Computed values

Compound & System & Theory & Remark & Reaction enthalpy at 298 K [eV] \\
\hline
reaction Ru(C6H6)(tmm)(g) + 8 O3(g) → Ru(s) + C6H6(g) + 4 CO2(g) + 3 H2(g) + 8 O2(g) & tmm: trimethylenemethane & CCSD(T) with measured sublimation enthalpies & - & -30.29 \\
net deposition reaction MoI₄ (g) + 4⁄3 BH₃ (g) -> Mo (s) + 4⁄3 BI₃ (g) + 2 H₂ (g) & - & CCSD(T) with measured sublimation enthalpies & - & -2.08 \\
conversion of gaseous RhH(PF₃)₄ + 1/4 CH₃CH₂OH into solid rhodium and the gaseous by-products 4 PF₃ + 1/2 CH₄ + 1/4 H₂O & - & ωB97M(2) with measured sublimation enthalpies & the same calculation in ωB97M-V missed its lab check & 1.71 \\